Calculated properties

With DFT-HSE06, we obtain for MoRu3Ni2 [Amm2] a calculated VBM–CBM gap of 0.00 eV.